{"formula": "Sc3Au2Hg3", "sg": "P-62m", "case": "(11-21) surface", "xc": "the study of adsorption in HSE06+D4 (starting from r2SCAN's structures)", "remark": "on one of two sides that nearly tie", "O* adsorption energy ΔE_ads (hybrid DFT, HSE06+D4) [eV]": -2.28}
{"formula": "Y3Ni3Cu", "sg": "Cmcm", "case": "(021) surface", "xc": "the study of adsorption in HSE06+D4 (starting from r2SCAN's structures)", "O* adsorption energy ΔE_ads (hybrid DFT, HSE06+D4) [eV]": -2.45, "N* adsorption energy ΔE_ads (hybrid DFT, HSE06+D4) [eV]": -2.06, "HSE06+D4 adsorption energy difference (N minus O) [eV]": 0.39}
{"formula": "TiP2", "sg": "Pnma", "case": "(2 1 0) surface plane", "xc": "the study of adsorption in HSE06+D4 (starting from r2SCAN's structures)", "O* adsorption energy ΔE_ads (hybrid DFT, HSE06+D4) [eV]": -0.39}